First-principles data

compound & space group & theory & volume-normalised absorption cross-section of a small spherical particle in water over 400–700 nm [μm²/μm³] & volume-normalised absorption cross-section of a small spherical particle in water over 700–1350 nm [μm²/μm³] \\
\hline
La$_6$P$_2$Se$_3$Te & No. 12 & r²SCAN+rVV10 & 9.8 & 27 \\
YRuSi2 & Pnma & r2SCAN & 17 & 5.4 \\